{"formula": "P-1 CaGe2O5(10-1) on a P3_221 SiO2(10-10) substrate", "xc": "r²SCAN+rVV10 with HSE06 band edges", "valence band offset Ev(film) − Ev(substrate) [eV]": 1.12, "conduction band offset Ec(film) − Ec(substrate) [eV]": -2.08}
{"formula": "F-43m ZnSe(110)/R3c BiFeO3(11-20)", "xc": "r²SCAN+rVV10", "shortest interatomic distance across the interface [Å]": 1.96}
{"formula": "Im-3m V(100)/I4/mmm Sr4P2O(001)", "xc": "r²SCAN+rVV10", "remark": "this method failed a lab check: work of separation", "work per unit area to separate the interface into two free surfaces [J m⁻²]": 1.28}
{"formula": "P6/mmm ThIr5(10-10)/F-43m GaAs(110)", "xc": "r²SCAN+rVV10 with HSE06 band edges", "remark": "this method failed a lab check: a barrier's change between two metals on one substrate", "φBn [eV]": 0.807, "φBp [eV]": 0.499}